DFT results

ZnGeS3, sheet | DFT (PBEsol) | lattice parameter along the a axis: 3.538 Å | nearest-neighbor distance averaged over all atoms: 2.348 Å | vertical distance between the top and bottom atoms: 6.024 Å | average distance d_avg from Ge to the 6 nearest atoms: 2.453 Å
Heusler Co2NiGe [Fm-3m, cubic] | DFT (PBE) | electronic DOS in a window of about ±0.2 eV centered on the Fermi energy: 1.078 states/eV per atom | mean Fermi speed: 2.591 10⁵ m/s | spin polarization near the Fermi level: -57.48 % | largest atomic spin magnetic moment: 1.173 μB
CdHgZn2S4 [R3m, rhombohedral], neutral Hg monovacancy, supercell of 32 atoms | DFT (PBEsol) | avg. 1NN radial relaxation around the defect (+ outward, − inward): -0.224 Å | displacement d_max of the most displaced host atom: 0.259 Å
Mg2Zn3O5 [Cm, monoclinic] | DFT (PBEsol) | volume: 11.9 Å³ per atom
In3P2As [I4/mmm, tetragonal] | AM05 | electronic DOS in a window of about ±0.4 eV centered on the Fermi energy: 0.497 states/eV per atom
Ge3Si [P3m1, trigonal], neutral Si monovacancy (site 2 of 2), 32-atom simulation cell, Si-rich chemical potentials | SevenNet-0 (machine-learned potential) | defect formation energy: 1.32 eV
Si (elemental silicon) [Ia-3, cubic], (110) face, 7.1-Å-thick slab passivated with hydrogen | r2SCAN meta-GGA (remark: doubtful: it includes the strain energy of another functional's geometry) | surface energy referenced to the bulk and molecular H2: 0.048 J m-2
SnGe [P3m1, trigonal], (11-20) face, 6.5-Å-thick slab passivated with hydrogen | DFT (PBE) | ionization potential (IP): 4.62 eV